Calculated properties

Task: estimate the r2SCAN+rVV10 result for Ba8RhIr2 (C2/m).
Answer: magnetization 0.017 T and spin polarization of the density of states at the Fermi level -8 %